Simulation summary

La4SnAsSe2 (space group P2/m, no. 10) by r2SCAN+rVV10 → unscreened plasma energy of free electrons 3.08 eV, least unscreened plasma energy over polarisations 3.03 eV, lowest plasmon 11.63 eV, sunlight absorbed by an opaque piece 66 %, daylight through a 10 nm film 49 %, width of hyperbolic range 0.00 eV
Sr2YS3 (space group P-3m1) by DFT (r2SCAN) → unscreened plasma energy of free electrons 3.20 eV, least unscreened plasma energy over polarisations 1.50 eV, lowest plasmon 1.83 eV, interband onset 0.83 eV, width of clear window above plasmon 2.04 eV, sunlight absorbed by an opaque piece 61 %
La2Pt3CuP4 (space group P-4m2, no. 115) by DFT (r2SCAN) → unscreened plasma energy of free electrons 3.39 eV, least unscreened plasma energy over polarisations 2.25 eV, lowest plasmon 16.77 eV, sunlight absorbed by an opaque piece 50 %, daylight through a 10 nm film 34 %, width of hyperbolic range 0.00 eV
WCrMnGa (space group F-43m, no. 216) by DFT (r2SCAN) → unscreened plasma energy of free electrons 2.74 eV, lowest plasmon 21.69 eV, sunlight absorbed by an opaque piece 46 %, daylight through a 10 nm film 12 %, mean interband ε2 from 800 to 2500 nm 15
CaYCu2 (space group Amm2) by DFT (r2SCAN) → unscreened plasma energy of free electrons 3.82 eV, least unscreened plasma energy over polarisations 3.07 eV, lowest plasmon 11.50 eV, plasmonic quality −ε1/ε2 at 633 nm 1.2, sunlight absorbed by an opaque piece 32 %, daylight through a 10 nm film 44 %
SrCu2 (space group I41/amd) by DFT (r2SCAN) → unscreened plasma energy of free electrons 4.39 eV, least unscreened plasma energy over polarisations 3.86 eV, lowest plasmon 7.02 eV, plasmonic quality −ε1/ε2 at 633 nm 0.32, sunlight absorbed by an opaque piece 38 %, daylight through a 10 nm film 33 %
Zr2O (space group P312) by DFT (r2SCAN) → unscreened plasma energy of free electrons 2.13 eV, least unscreened plasma energy over polarisations 1.36 eV, lowest plasmon 14.94 eV, sunlight absorbed by an opaque piece 47 %, daylight through a 10 nm film 23 %, width of hyperbolic range 0.00 eV
Mg5TaPt6 (space group Cmmm, no. 65) by DFT (r2SCAN) → unscreened plasma energy of free electrons 5.23 eV, least unscreened plasma energy over polarisations 3.29 eV, lowest plasmon 15.96 eV, plasmonic quality −ε1/ε2 at 633 nm 0.23, sunlight absorbed by an opaque piece 36 %, daylight through a 10 nm film 21 %
Ba2Ag3InBi4 (space group P-4m2) by r2SCAN+rVV10 → unscreened plasma energy of free electrons 4.14 eV, least unscreened plasma energy over polarisations 0.48 eV, lowest plasmon 10.56 eV, sunlight absorbed by an opaque piece 47 %, daylight through a 10 nm film 26 %, width of hyperbolic range 0.24 eV
Ca4Ni3Bi8 (space group P-4m2, no. 115) by r2SCAN+rVV10 → unscreened plasma energy of free electrons 4.85 eV, least unscreened plasma energy over polarisations 1.50 eV, lowest plasmon 13.84 eV, plasmonic quality −ε1/ε2 at 633 nm 1.1, sunlight absorbed by an opaque piece 34 %, daylight through a 10 nm film 48 %
Ba2Pt5P (space group I4mm, no. 107) by DFT (r2SCAN) → unscreened plasma energy of free electrons 3.67 eV, least unscreened plasma energy over polarisations 1.11 eV, lowest plasmon 11.88 eV, sunlight absorbed by an opaque piece 51 %, daylight through a 10 nm film 25 %, width of hyperbolic range 0.41 eV
Sc2HfCu4Si4 (space group Immm, no. 71) by DFT (r2SCAN) → unscreened plasma energy of free electrons 3.31 eV, least unscreened plasma energy over polarisations 2.85 eV, lowest plasmon 17.49 eV, sunlight absorbed by an opaque piece 48 %, daylight through a 10 nm film 20 %, width of hyperbolic range 0.00 eV
LaMg2Cu9 (space group P63/mmc, no. 194) by DFT (r2SCAN) → unscreened plasma energy of free electrons 3.81 eV, least unscreened plasma energy over polarisations 3.29 eV, lowest plasmon 9.79 eV, plasmonic quality −ε1/ε2 at 633 nm 1.2, sunlight absorbed by an opaque piece 26 %, daylight through a 10 nm film 36 %
W2Al5 (space group P4/mbm, no. 127) by DFT (r2SCAN) → unscreened plasma energy of free electrons 2.94 eV, least unscreened plasma energy over polarisations 2.85 eV, lowest plasmon 18.61 eV, plasmonic quality −ε1/ε2 at 633 nm 0.12, sunlight absorbed by an opaque piece 43 %, daylight through a 10 nm film 28 %
HfCo2Zn (space group P4/mmm, no. 123) by DFT (r2SCAN) → unscreened plasma energy of free electrons 1.57 eV, least unscreened plasma energy over polarisations 1.44 eV, lowest plasmon 15.49 eV, sunlight absorbed by an opaque piece 44 %, daylight through a 10 nm film 19 %, width of hyperbolic range 0.00 eV
MoCrMn4 (space group F-43m, no. 216) by DFT (r2SCAN) → unscreened plasma energy of free electrons 1.74 eV, lowest plasmon 9.67 eV, sunlight absorbed by an opaque piece 41 %, daylight through a 10 nm film 16 %, mean interband ε2 from 800 to 2500 nm 45